KLiSnSe2 (space group C2/m)
functional: HSE06 hybrid DFT
calculated band gap: 1.6 eV

Cs4Y3UTe8 (space group R-3m)
functional: HSE06 hybrid DFT
calculated band gap: 1.3 eV

osmium tetroxide (space group I$\bar{4}$2m)
functional: HSE06 hybrid DFT
calculated band gap: 4.5 eV

magnesium hexafluoroantimonate (space group P$\bar{1}$)
functional: GW (G₀W₀@r2SCAN)
calculated band gap: 9.7 eV

potassium nitrate (space group R3m)
functional: HSE06 hybrid DFT
calculated band gap: 5.1 eV

Sr3Ir2As4 (space group C2/m)
functional: HSE06 hybrid DFT
calculated band gap: 0.0 eV

indium niobate (space group Pnc2)
functional: HSE06 hybrid DFT
calculated band gap: 4.9 eV

ThCr2Si2-type ScCo$_2$Si$_2$
functional: r2SCAN meta-GGA
calculated band gap: 0.0 eV

Ir1 O6 Pd1 Sr2 (space group C2/m)
functional: r2SCAN meta-GGA
calculated band gap: 0.5 eV

Cd2 Sb2 Sr1 (space group P$\bar{3}$m1)
functional: HSE06 hybrid DFT
calculated band gap: 0.6 eV

Cr1 F6 K1 Mg1 (space group P$\bar{3}$1c)
functional: HSE06 hybrid DFT
calculated band gap: 6.0 eV

Al1 As1 Ge1 Sr2 (space group P2$_1$/m)
functional: r2SCAN+rVV10
calculated band gap: 0.3 eV

Lu1 O4 Os1 (space group P$\bar{1}$)
functional: r2SCAN meta-GGA
calculated band gap: 1.0 eV

Mg1 O6 Pd1 Rh2 (space group Cmmm)
functional: HSE06 hybrid DFT
calculated band gap: 0.0 eV

potassium carbide (space group I4$_1$/acd)
functional: HSE06 hybrid DFT
calculated band gap: 4.5 eV

Cs1 H2 I1 (space group Pmmn)
functional: r2SCAN+rVV10
calculated band gap: 4.7 eV

Rh2 Zn1 (space group C2/m)
functional: HSE06 hybrid DFT
calculated band gap: 0.0 eV

As1 K1 O5 V1 (space group Pna2$_1$)
functional: HSE06 hybrid DFT
calculated band gap: 2.9 eV

C$_7$H$_5$Br$_2$NO (space group P2$_1$2$_1$2$_1$)
functional: HSE06 hybrid DFT
calculated band gap: 4.9 eV

AgRh5S8 (space group F-43m)
functional: HSE06 hybrid DFT
calculated band gap: 0.0 eV

C1 Er2 F2 (space group P$\bar{3}$m1)
functional: r2SCAN meta-GGA
remark: 4f levels left out
calculated band gap: 1.5 eV

KLiWO$_4$·H$_2$O (space group Pbca)
functional: HSE06 hybrid DFT
calculated band gap: 6.8 eV

orthorhombic perovskite PrRuO$_3$
functional: HSE06 hybrid DFT
remark: 4f levels left out
calculated band gap: 1.6 eV

Li2 Pb2 S6 U1 (space group C2/m)
functional: HSE06 hybrid DFT
calculated band gap: 2.0 eV

Bi$_3$CmS$_6$ (space group P2$_1$/m)
functional: HSE06 hybrid DFT
calculated band gap: 1.9 eV

Hf1 Mg1 Ni1 Pt1 (space group F$\bar{4}$3m)
functional: r2SCAN meta-GGA
calculated band gap: 0.0 eV

Ag1 B1 Se2 (space group Cc)
functional: HSE06 hybrid DFT
calculated band gap: 1.9 eV

PuNH (space group F-43m)
functional: HSE06 hybrid DFT
calculated band gap: 0.5 eV

FeSi-type OsSi (space group P213)
functional: r2SCAN meta-GGA
calculated band gap: 0.6 eV
lab value: band gap = 0.34 eV (direct)

C$_2$H$_{12}$B$_2$N$_2$ (space group P2$_1$/c)
functional: HSE06 hybrid DFT
calculated band gap: 7.6 eV

plutonium tetrachloride (space group Cmmm)
functional: HSE06 hybrid DFT
calculated band gap: 2.5 eV

Cd1 K1 Se3 Y1 (space group Cmcm)
functional: r2SCAN+rVV10
calculated band gap: 2.5 eV